Relaxed structures from a DFT study of the reaction O-Sn(iPr)(NMe2)2* + H2O → O-Sn(iPr)(NMe2)(OH)* + HNMe2 (co-reactant's ligand exchange; following O-H* + Sn(iPr)(NMe2)3 → O-Sn(iPr)(NMe2)2* + HNMe2; the grafted Sn is bonded to one O of the surface) on hydroxylated rutile SnO2(110), with 4.7 terminal OH and 4.7 bridging OH per nm²

They can include metastable forms and reference structures, such as a clean host or a free molecule. Learned potentials proposed many of the starting structures, and made any amorphous part.

A slab (C5H37NO109Sn49), relaxed in r2SCAN+rVV10 with the first 90 atoms held:
201
Lattice="11.7086 0 0 4.0184 10.9974 0 0 0 32.5" pbc="T T F"
H 0.828 0.143 6.003
H 3.453 1.976 6.006
H 6.062 3.806 6
H 8.692 5.643 6.003
H 11.317 7.475 6.007
H 13.927 9.304 6.001
O 2.922 1.295 6.444
O 5.537 3.125 6.444
O 8.164 4.962 6.444
O 10.786 6.794 6.445
O 13.402 8.622 6.445
O 4.319 10.459 6.444
H 6.565 1.755 6.693
H 9.187 3.588 6.692
H 11.807 5.422 6.694
H 2.718 7.256 6.695
H 5.341 9.089 6.694
H 7.963 10.921 6.693
O 7.095 1.01 7.107
O 9.716 2.843 7.107
O 12.337 4.676 7.109
O 3.249 6.51 7.108
O 5.871 8.343 7.108
O 8.492 10.176 7.108
O 9.669 0.12 8.24
O 12.29 1.953 8.241
O 3.202 3.786 8.242
O 5.824 5.618 8.24
O 8.445 7.452 8.241
O 11.066 9.284 8.242
Sn 2.659 1.777 8.392
Sn 5.279 3.61 8.392
Sn 7.901 5.443 8.391
Sn 10.522 7.275 8.392
Sn 13.143 9.109 8.392
Sn 4.056 10.942 8.392
Sn 8.5 1.793 8.464
Sn 11.122 3.626 8.466
Sn 2.034 5.459 8.466
Sn 4.655 7.292 8.465
Sn 7.277 9.125 8.466
Sn 9.898 10.958 8.466
O 4.719 1.633 8.638
O 7.339 3.466 8.635
O 9.961 5.299 8.638
O 12.582 7.132 8.638
O 3.494 8.965 8.635
O 6.116 10.798 8.637
O 7.262 0.776 9.745
O 9.883 2.609 9.745
O 12.504 4.442 9.746
O 3.417 6.274 9.746
O 6.038 8.107 9.745
O 8.659 9.94 9.746
O 11.658 0.071 10.449
O 5.192 3.738 10.449
O 7.813 5.57 10.449
O 2.571 1.904 10.45
O 10.434 7.403 10.45
O 13.056 9.236 10.45
Sn 1.314 0.911 11.747
O 5.114 1.058 11.712
Sn 3.936 2.744 11.747
O 7.735 2.891 11.712
Sn 6.556 4.577 11.747
O 10.356 4.724 11.713
Sn 9.178 6.41 11.747
O 12.977 6.557 11.713
Sn 11.799 8.243 11.747
O 3.89 8.39 11.713
Sn 14.42 10.076 11.748
O 6.511 10.223 11.714
Sn 7.173 0.904 11.802
Sn 9.794 2.737 11.802
Sn 12.415 4.57 11.802
Sn 3.328 6.403 11.802
Sn 5.949 8.236 11.802
Sn 8.57 10.069 11.802
O 9.226 0.759 11.857
O 11.847 2.592 11.857
O 2.76 4.425 11.858
O 5.381 6.258 11.858
O 8.002 8.091 11.858
O 10.623 9.924 11.857
O 2.657 1.782 13.054
O 5.278 3.615 13.054
O 7.899 5.448 13.054
O 10.52 7.28 13.054
O 13.141 9.114 13.054
O 4.054 10.947 13.054
O 7.123 0.974 13.849
O 9.746 2.807 13.849
O 12.366 4.637 13.847
O 3.284 6.474 13.847
O 5.904 8.305 13.851
O 8.517 10.137 13.852
O 3.174 3.827 15.05
O 11.037 9.327 15.049
Sn 11.695 0.018 15.1
O 9.642 0.164 15.053
Sn 2.608 1.848 15.098
O 12.263 1.998 15.054
Sn 5.229 3.684 15.096
Sn 7.854 5.518 15.098
Sn 13.708 5.509 15.142
O 5.8 5.664 15.054
Sn 10.473 7.351 15.105
O 8.42 7.497 15.058
Sn 13.092 9.182 15.1
Sn 5.843 0.01 15.154
O 4.666 1.697 15.19
Sn 8.466 1.846 15.155
O 7.289 3.532 15.19
Sn 11.088 3.68 15.155
O 9.912 5.366 15.189
O 12.531 7.194 15.189
Sn 4.627 7.349 15.157
O 3.443 9.029 15.189
Sn 7.238 9.175 15.164
O 6.062 10.861 15.191
O 3.362 6.349 16.438
O 7.207 0.851 16.45
O 9.83 2.697 16.452
O 12.447 4.536 16.456
O 5.977 8.194 16.474
O 8.597 10.018 16.458
O 11.615 0.132 17.16
O 2.524 1.956 17.157
O 5.146 3.804 17.151
O 7.783 5.638 17.155
O 10.402 7.468 17.172
O 13.007 9.291 17.154
O 5.065 1.117 18.273
O 7.685 2.949 18.265
O 10.319 4.793 18.297
O 12.957 6.627 18.347
O 3.821 8.434 18.292
O 6.454 10.275 18.316
Sn 1.278 0.96 18.439
Sn 3.908 2.784 18.426
Sn 6.535 4.618 18.418
Sn 9.149 6.464 18.442
Sn 14.377 10.125 18.432
Sn 7.132 0.964 18.505
Sn 9.746 2.816 18.508
Sn 12.376 4.64 18.515
Sn 3.299 6.452 18.476
Sn 11.776 8.298 18.463
Sn 8.518 10.137 18.512
O 9.209 0.821 18.633
O 2.737 4.448 18.617
O 5.373 6.287 18.626
Sn 5.884 8.3 18.554
O 10.582 9.961 18.639
O 11.824 2.635 18.669
O 7.966 8.129 18.699
O 2.688 1.748 19.801
O 5.316 3.574 19.791
O 7.937 5.397 19.792
O 10.55 7.244 19.816
O 13.104 9.198 19.758
O 4.079 10.912 19.801
H 3.219 1.01 20.216
H 5.847 2.826 20.196
H 8.47 4.646 20.198
H 11.081 6.506 20.23
H 4.615 10.158 20.187
O 6.871 1.44 20.458
O 9.465 3.278 20.464
O 12.169 5.118 20.477
O 3.272 6.607 20.5
O 5.514 8.695 20.493
O 8.312 10.628 20.47
H 13.505 8.914 20.687
H 6.311 0.767 20.873
H 8.909 2.599 20.874
H 11.674 4.428 20.94
H 2.467 6.198 20.856
H 7.843 9.928 20.942
H 6.508 5.513 21.822
H 4.072 4.589 21.938
O 14.2 8.704 21.928
Sn 4.395 7.943 21.957
H 6.081 10.645 21.977
H 14.275 9.545 22.4
C 3.99 4.997 22.946
C 6.372 5.845 22.852
H 7.043 6.693 23.019
C 5.932 10.459 23.039
H 2.941 5.242 23.131
C 4.913 6.19 23.135
N 4.839 9.54 23.244
H 1.698 0.429 23.515
H 6.698 5.031 23.509
H 6.889 10.103 23.465
H 4.272 4.207 23.651
H 4.822 6.573 24.157
C 4.554 9.343 24.647
H 3.695 8.679 24.782
H 4.308 10.297 25.134
H 5.403 8.911 25.209

A slab (C5H37NO109Sn49), relaxed in r2SCAN+rVV10 with the first 90 atoms held:
201
Lattice="11.7086 0 0 4.0184 10.9974 0 0 0 32.5" pbc="T T F"
H 0.828 0.143 6.003
H 3.453 1.976 6.006
H 6.062 3.806 6
H 8.692 5.643 6.003
H 11.317 7.475 6.007
H 13.927 9.304 6.001
O 2.922 1.295 6.444
O 5.537 3.125 6.444
O 8.164 4.962 6.444
O 10.786 6.794 6.445
O 13.402 8.622 6.445
O 4.319 10.459 6.444
H 6.565 1.755 6.693
H 9.187 3.588 6.692
H 11.807 5.422 6.694
H 2.718 7.256 6.695
H 5.341 9.089 6.694
H 7.963 10.921 6.693
O 7.095 1.01 7.107
O 9.716 2.843 7.107
O 12.337 4.676 7.109
O 3.249 6.51 7.108
O 5.871 8.343 7.108
O 8.492 10.176 7.108
O 9.669 0.12 8.24
O 12.29 1.953 8.241
O 3.202 3.786 8.242
O 5.824 5.618 8.24
O 8.445 7.452 8.241
O 11.066 9.284 8.242
Sn 2.659 1.777 8.392
Sn 5.279 3.61 8.392
Sn 7.901 5.443 8.391
Sn 10.522 7.275 8.392
Sn 13.143 9.109 8.392
Sn 4.056 10.942 8.392
Sn 8.5 1.793 8.464
Sn 11.122 3.626 8.466
Sn 2.034 5.459 8.466
Sn 4.655 7.292 8.465
Sn 7.277 9.125 8.466
Sn 9.898 10.958 8.466
O 4.719 1.633 8.638
O 7.339 3.466 8.635
O 9.961 5.299 8.638
O 12.582 7.132 8.638
O 3.494 8.965 8.635
O 6.116 10.798 8.637
O 7.262 0.776 9.745
O 9.883 2.609 9.745
O 12.504 4.442 9.746
O 3.417 6.274 9.746
O 6.038 8.107 9.745
O 8.659 9.94 9.746
O 11.658 0.071 10.449
O 5.192 3.738 10.449
O 7.813 5.57 10.449
O 2.571 1.904 10.45
O 10.434 7.403 10.45
O 13.056 9.236 10.45
Sn 1.314 0.911 11.747
O 5.114 1.058 11.712
Sn 3.936 2.744 11.747
O 7.735 2.891 11.712
Sn 6.556 4.577 11.747
O 10.356 4.724 11.713
Sn 9.178 6.41 11.747
O 12.977 6.557 11.713
Sn 11.799 8.243 11.747
O 3.89 8.39 11.713
Sn 14.42 10.076 11.748
O 6.511 10.223 11.714
Sn 7.173 0.904 11.802
Sn 9.794 2.737 11.802
Sn 12.415 4.57 11.802
Sn 3.328 6.403 11.802
Sn 5.949 8.236 11.802
Sn 8.57 10.069 11.802
O 9.226 0.759 11.857
O 11.847 2.592 11.857
O 2.76 4.425 11.858
O 5.381 6.258 11.858
O 8.002 8.091 11.858
O 10.623 9.924 11.857
O 2.657 1.782 13.054
O 5.278 3.615 13.054
O 7.899 5.448 13.054
O 10.52 7.28 13.054
O 13.141 9.114 13.054
O 4.054 10.947 13.054
O 7.124 0.974 13.849
O 9.746 2.806 13.849
O 12.365 4.636 13.846
O 3.284 6.475 13.847
O 5.904 8.306 13.852
O 8.518 10.136 13.852
Sn 11.695 0.018 15.1
O 9.643 0.164 15.057
Sn 2.608 1.848 15.097
O 12.263 1.998 15.055
Sn 5.23 3.684 15.095
O 3.174 3.828 15.05
Sn 7.854 5.517 15.097
Sn 13.708 5.509 15.14
O 5.8 5.664 15.054
Sn 10.473 7.351 15.104
O 8.42 7.497 15.059
Sn 13.092 9.181 15.101
O 11.038 9.327 15.052
Sn 5.843 0.01 15.153
O 4.667 1.697 15.19
Sn 8.467 1.846 15.156
O 7.289 3.531 15.191
Sn 11.088 3.68 15.155
O 9.912 5.366 15.189
O 12.531 7.194 15.19
Sn 4.628 7.348 15.155
O 3.443 9.03 15.193
Sn 7.238 9.174 15.166
O 6.062 10.861 15.191
O 3.36 6.352 16.437
O 7.209 0.849 16.452
O 9.83 2.697 16.454
O 12.447 4.536 16.456
O 5.976 8.191 16.476
O 8.598 10.02 16.46
O 5.146 3.802 17.15
O 11.616 0.134 17.163
O 2.525 1.955 17.156
O 7.784 5.637 17.155
O 10.403 7.468 17.172
O 13.008 9.291 17.159
O 5.069 1.118 18.275
O 7.685 2.947 18.266
O 10.32 4.793 18.301
O 12.953 6.628 18.343
O 3.824 8.435 18.311
O 6.449 10.271 18.313
Sn 1.281 0.96 18.442
Sn 3.908 2.784 18.425
Sn 6.535 4.616 18.417
Sn 9.149 6.464 18.442
Sn 14.382 10.125 18.432
Sn 7.133 0.964 18.506
Sn 9.747 2.816 18.51
Sn 12.376 4.639 18.513
Sn 3.296 6.452 18.472
Sn 11.774 8.297 18.463
Sn 8.515 10.14 18.512
O 9.211 0.82 18.633
O 2.737 4.449 18.614
O 5.367 6.281 18.628
Sn 5.889 8.293 18.557
O 11.825 2.635 18.67
O 7.973 8.129 18.69
O 10.581 9.961 18.651
O 2.689 1.752 19.8
O 5.314 3.575 19.792
O 7.935 5.401 19.791
O 10.553 7.243 19.818
O 13.103 9.205 19.763
O 4.079 10.918 19.809
H 3.222 1.007 20.21
H 5.843 2.828 20.199
H 8.467 4.651 20.199
H 11.084 6.505 20.23
H 4.61 10.185 20.225
O 6.879 1.444 20.461
O 9.461 3.276 20.465
O 12.182 5.119 20.478
O 3.237 6.615 20.496
O 5.566 8.654 20.506
O 8.265 10.631 20.466
H 13.532 8.927 20.662
H 2.451 6.164 20.847
H 6.337 0.766 20.89
H 8.893 2.602 20.868
H 11.696 4.426 20.947
H 7.696 9.969 20.883
H 6.354 5.228 21.764
H 3.871 4.523 21.935
Sn 4.441 7.868 21.947
O 14.334 8.799 21.911
H 14.437 9.677 22.297
H 7.064 9.198 22.598
C 6.276 5.591 22.789
C 3.838 4.949 22.938
H 7.023 6.378 22.921
H 2.816 5.28 23.138
C 4.859 6.063 23.097
N 5.097 9.334 23.301
H 6.546 4.763 23.455
C 6.518 9.504 23.491
H 4.065 4.145 23.647
H 6.777 10.552 23.701
H 4.82 6.465 24.116
H 6.902 8.906 24.338
H 15.021 9.315 24.415
C 4.376 9.533 24.536
H 4.465 10.573 24.884
H 4.755 8.896 25.356

A slab (C5H37NO109Sn49), relaxed in r2SCAN+rVV10 with the first 90 atoms held:
201
Lattice="11.7086 0 0 4.0184 10.9974 0 0 0 32.5" pbc="T T F"
H 0.828 0.143 6.003
H 3.453 1.976 6.006
H 6.062 3.806 6
H 8.692 5.643 6.003
H 11.317 7.475 6.007
H 13.927 9.304 6.001
O 2.922 1.295 6.444
O 5.537 3.125 6.444
O 8.164 4.962 6.444
O 10.786 6.794 6.445
O 13.402 8.622 6.445
O 4.319 10.459 6.444
H 6.565 1.755 6.693
H 9.187 3.588 6.692
H 11.807 5.422 6.694
H 2.718 7.256 6.695
H 5.341 9.089 6.694
H 7.963 10.921 6.693
O 7.095 1.01 7.107
O 9.716 2.843 7.107
O 12.337 4.676 7.109
O 3.249 6.51 7.108
O 5.871 8.343 7.108
O 8.492 10.176 7.108
O 9.669 0.12 8.24
O 12.29 1.953 8.241
O 3.202 3.786 8.242
O 5.824 5.618 8.24
O 8.445 7.452 8.241
O 11.066 9.284 8.242
Sn 2.659 1.777 8.392
Sn 5.279 3.61 8.392
Sn 7.901 5.443 8.391
Sn 10.522 7.275 8.392
Sn 13.143 9.109 8.392
Sn 4.056 10.942 8.392
Sn 8.5 1.793 8.464
Sn 11.122 3.626 8.466
Sn 2.034 5.459 8.466
Sn 4.655 7.292 8.465
Sn 7.277 9.125 8.466
Sn 9.898 10.958 8.466
O 4.719 1.633 8.638
O 7.339 3.466 8.635
O 9.961 5.299 8.638
O 12.582 7.132 8.638
O 3.494 8.965 8.635
O 6.116 10.798 8.637
O 7.262 0.776 9.745
O 9.883 2.609 9.745
O 12.504 4.442 9.746
O 3.417 6.274 9.746
O 6.038 8.107 9.745
O 8.659 9.94 9.746
O 11.658 0.071 10.449
O 5.192 3.738 10.449
O 7.813 5.57 10.449
O 2.571 1.904 10.45
O 10.434 7.403 10.45
O 13.056 9.236 10.45
Sn 1.314 0.911 11.747
O 5.114 1.058 11.712
Sn 3.936 2.744 11.747
O 7.735 2.891 11.712
Sn 6.556 4.577 11.747
O 10.356 4.724 11.713
Sn 9.178 6.41 11.747
O 12.977 6.557 11.713
Sn 11.799 8.243 11.747
O 3.89 8.39 11.713
Sn 14.42 10.076 11.748
O 6.511 10.223 11.714
Sn 7.173 0.904 11.802
Sn 9.794 2.737 11.802
Sn 12.415 4.57 11.802
Sn 3.328 6.403 11.802
Sn 5.949 8.236 11.802
Sn 8.57 10.069 11.802
O 9.226 0.759 11.857
O 11.847 2.592 11.857
O 2.76 4.425 11.858
O 5.381 6.258 11.858
O 8.002 8.091 11.858
O 10.623 9.924 11.857
O 2.657 1.782 13.054
O 5.278 3.615 13.054
O 7.899 5.448 13.054
O 10.52 7.28 13.054
O 13.141 9.114 13.054
O 4.054 10.947 13.054
O 7.124 0.974 13.849
O 9.746 2.807 13.849
O 12.367 4.637 13.847
O 3.284 6.474 13.848
O 5.903 8.304 13.852
O 8.518 10.135 13.851
Sn 11.695 0.018 15.099
O 9.643 0.164 15.056
Sn 2.608 1.848 15.097
O 12.263 1.998 15.055
Sn 5.23 3.683 15.095
O 3.174 3.828 15.05
Sn 7.853 5.517 15.097
Sn 13.709 5.51 15.144
O 5.799 5.663 15.054
Sn 10.473 7.35 15.103
O 8.42 7.497 15.059
Sn 13.092 9.181 15.101
O 11.038 9.327 15.05
Sn 5.843 0.01 15.153
O 4.667 1.697 15.189
Sn 8.467 1.846 15.155
O 7.289 3.531 15.19
Sn 11.089 3.681 15.155
O 9.912 5.366 15.188
O 12.531 7.195 15.191
Sn 4.626 7.347 15.158
O 3.443 9.03 15.194
Sn 7.238 9.174 15.165
O 6.062 10.861 15.19
O 3.359 6.354 16.444
O 7.209 0.848 16.45
O 9.831 2.696 16.453
O 12.446 4.538 16.457
O 5.976 8.192 16.475
O 8.599 10.019 16.458
O 5.145 3.801 17.149
O 11.617 0.133 17.161
O 2.526 1.957 17.155
O 7.783 5.637 17.154
O 10.404 7.465 17.171
O 13.007 9.29 17.158
O 5.069 1.117 18.273
O 7.685 2.946 18.264
O 10.319 4.792 18.296
O 3.823 8.434 18.315
O 6.449 10.272 18.306
Sn 1.282 0.961 18.44
Sn 3.908 2.784 18.426
Sn 6.535 4.614 18.414
Sn 9.149 6.463 18.441
O 12.957 6.629 18.355
Sn 14.383 10.125 18.43
Sn 7.133 0.963 18.504
Sn 9.747 2.815 18.508
Sn 12.375 4.64 18.516
Sn 3.299 6.451 18.487
Sn 11.772 8.296 18.462
Sn 8.514 10.14 18.511
O 9.211 0.819 18.631
O 2.735 4.449 18.617
O 5.37 6.281 18.625
Sn 5.89 8.294 18.554
O 10.579 9.96 18.649
O 11.825 2.635 18.667
O 7.974 8.129 18.687
O 2.689 1.749 19.798
O 5.315 3.571 19.787
O 7.935 5.4 19.789
O 10.552 7.242 19.817
O 13.099 9.207 19.76
O 4.08 10.919 19.807
H 3.223 1.002 20.206
H 5.845 2.825 20.195
H 8.466 4.65 20.199
H 11.083 6.501 20.227
H 4.619 10.187 20.216
O 6.882 1.44 20.46
O 9.463 3.273 20.464
O 12.161 5.113 20.479
O 3.27 6.611 20.517
O 5.572 8.671 20.502
O 8.26 10.632 20.464
H 13.52 8.928 20.658
H 6.337 0.763 20.887
H 8.893 2.6 20.865
H 11.659 4.424 20.935
H 2.47 6.19 20.872
H 7.686 9.975 20.883
H 6.093 5.25 21.564
O 14.313 8.818 21.92
Sn 4.444 7.942 21.968
H 14.381 9.71 22.279
C 6.119 5.488 22.625
H 7.093 9.116 22.619
H 3.977 5.466 22.83
H 6.974 6.146 22.802
C 4.814 6.117 23.093
H 6.303 4.557 23.174
N 5.121 9.455 23.242
C 6.543 9.637 23.406
H 6.83 10.699 23.368
H 15.03 9.701 24.302
H 6.902 9.247 24.375
C 4.385 9.938 24.382
H 0.458 0.033 24.487
C 4.812 6.423 24.581
H 5.607 7.124 24.845
H 3.866 6.85 24.922
H 4.985 5.502 25.149
H 4.745 9.5 25.329

A slab (C5H37NO109Sn49), relaxed in r2SCAN+rVV10 with the first 90 atoms held:
201
Lattice="11.7086 0 0 4.0184 10.9974 0 0 0 32.5" pbc="T T F"
H 0.828 0.143 6.003
H 3.453 1.976 6.006
H 6.062 3.806 6
H 8.692 5.643 6.003
H 11.317 7.475 6.007
H 13.927 9.304 6.001
O 2.922 1.295 6.444
O 5.537 3.125 6.444
O 8.164 4.962 6.444
O 10.786 6.794 6.445
O 13.402 8.622 6.445
O 4.319 10.459 6.444
H 6.565 1.755 6.693
H 9.187 3.588 6.692
H 11.807 5.422 6.694
H 2.718 7.256 6.695
H 5.341 9.089 6.694
H 7.963 10.921 6.693
O 7.095 1.01 7.107
O 9.716 2.843 7.107
O 12.337 4.676 7.109
O 3.249 6.51 7.108
O 5.871 8.343 7.108
O 8.492 10.176 7.108
O 9.669 0.12 8.24
O 12.29 1.953 8.241
O 3.202 3.786 8.242
O 5.824 5.618 8.24
O 8.445 7.452 8.241
O 11.066 9.284 8.242
Sn 2.659 1.777 8.392
Sn 5.279 3.61 8.392
Sn 7.901 5.443 8.391
Sn 10.522 7.275 8.392
Sn 13.143 9.109 8.392
Sn 4.056 10.942 8.392
Sn 8.5 1.793 8.464
Sn 11.122 3.626 8.466
Sn 2.034 5.459 8.466
Sn 4.655 7.292 8.465
Sn 7.277 9.125 8.466
Sn 9.898 10.958 8.466
O 4.719 1.633 8.638
O 7.339 3.466 8.635
O 9.961 5.299 8.638
O 12.582 7.132 8.638
O 3.494 8.965 8.635
O 6.116 10.798 8.637
O 7.262 0.776 9.745
O 9.883 2.609 9.745
O 12.504 4.442 9.746
O 3.417 6.274 9.746
O 6.038 8.107 9.745
O 8.659 9.94 9.746
O 11.658 0.071 10.449
O 5.192 3.738 10.449
O 7.813 5.57 10.449
O 2.571 1.904 10.45
O 10.434 7.403 10.45
O 13.056 9.236 10.45
Sn 1.314 0.911 11.747
O 5.114 1.058 11.712
Sn 3.936 2.744 11.747
O 7.735 2.891 11.712
Sn 6.556 4.577 11.747
O 10.356 4.724 11.713
Sn 9.178 6.41 11.747
O 12.977 6.557 11.713
Sn 11.799 8.243 11.747
O 3.89 8.39 11.713
Sn 14.42 10.076 11.748
O 6.511 10.223 11.714
Sn 7.173 0.904 11.802
Sn 9.794 2.737 11.802
Sn 12.415 4.57 11.802
Sn 3.328 6.403 11.802
Sn 5.949 8.236 11.802
Sn 8.57 10.069 11.802
O 9.226 0.759 11.857
O 11.847 2.592 11.857
O 2.76 4.425 11.858
O 5.381 6.258 11.858
O 8.002 8.091 11.858
O 10.623 9.924 11.857
O 2.657 1.782 13.054
O 5.278 3.615 13.054
O 7.899 5.448 13.054
O 10.52 7.28 13.054
O 13.141 9.114 13.054
O 4.054 10.947 13.054
O 7.116 0.981 13.849
O 9.737 2.817 13.847
O 12.361 4.65 13.848
O 3.273 6.467 13.845
O 5.903 8.304 13.841
O 8.531 10.142 13.847
O 9.639 0.169 15.027
O 12.26 2.003 15.026
O 5.795 5.662 15.04
O 8.42 7.497 15.039
Sn 11.694 0.022 15.102
Sn 2.599 1.849 15.112
Sn 5.225 3.683 15.098
O 3.171 3.827 15.054
Sn 7.849 5.52 15.096
Sn 4.616 7.341 15.135
Sn 10.473 7.354 15.098
Sn 7.249 9.182 15.138
Sn 13.099 9.191 15.11
O 11.045 9.332 15.055
Sn 5.846 0.014 15.165
O 4.661 1.698 15.201
Sn 8.466 1.847 15.153
O 7.285 3.534 15.199
Sn 11.085 3.678 15.151
O 9.907 5.367 15.198
Sn 13.706 5.511 15.157
O 12.532 7.202 15.202
O 3.447 9.026 15.174
O 6.067 10.858 15.176
O 12.446 4.519 16.449
O 5.997 8.167 16.423
O 7.213 0.857 16.453
O 9.828 2.691 16.454
O 3.375 6.344 16.45
O 8.611 9.998 16.457
O 11.607 0.149 17.134
O 2.485 1.957 17.176
O 5.129 3.822 17.156
O 7.752 5.662 17.157
O 10.376 7.49 17.157
O 13.039 9.33 17.173
O 5.059 1.124 18.235
O 7.682 2.966 18.272
O 10.3 4.795 18.281
O 12.924 6.622 18.254
O 3.847 8.434 18.256
O 6.478 10.271 18.258
Sn 3.883 2.783 18.422
Sn 6.518 4.627 18.425
Sn 9.145 6.466 18.43
Sn 5.892 8.315 18.444
Sn 11.78 8.309 18.419
Sn 1.245 0.932 18.499
Sn 7.117 0.985 18.508
Sn 9.747 2.808 18.514
Sn 12.364 4.645 18.5
Sn 3.277 6.477 18.508
Sn 8.522 10.145 18.523
Sn 14.423 10.155 18.492
O 9.178 0.818 18.678
O 11.815 2.657 18.677
O 2.732 4.469 18.654
O 5.367 6.313 18.705
O 7.954 8.124 18.726
O 10.6 9.968 18.652
O 2.698 1.744 19.81
O 5.301 3.576 19.789
O 7.929 5.414 19.803
O 10.556 7.252 19.787
O 13.168 9.066 19.807
O 4.109 10.863 19.77
H 3.236 1.007 20.225
H 5.836 2.814 20.182
H 8.465 4.646 20.183
H 11.091 6.505 20.19
H 13.691 8.312 20.206
O 5.53 8.785 20.438
H 4.949 9.626 20.369
O 6.791 1.449 20.458
O 9.458 3.318 20.465
O 12.132 5.15 20.459
O 2.951 6.879 20.475
O 8.347 10.682 20.463
H 6.16 0.795 20.803
H 2.295 6.231 20.781
H 8.945 2.627 20.907
H 11.629 4.46 20.913
H 8.019 9.978 21.074
H 5.361 5.562 21.32
H 8.835 7.303 21.829
H 7.667 5.254 22.306
Sn 5.886 7.971 22.262
C 5.555 5.829 22.36
H 9.755 8.697 22.375
C 8.883 8.072 22.601
N 7.678 8.897 22.579
H 3.443 6.119 22.824
H 6.558 4.006 22.868
C 6.768 5.081 22.895
H 3.749 8.945 23.118
H 4.075 4.51 23.17
C 4.31 5.579 23.201
O 4.676 9.091 23.33
H 8.558 10.613 23.39
H 9.055 7.589 23.573
C 7.713 9.945 23.596
H 6.795 10.532 23.57
H 6.981 5.344 23.934
H 4.465 5.854 24.247
H 7.84 9.547 24.612
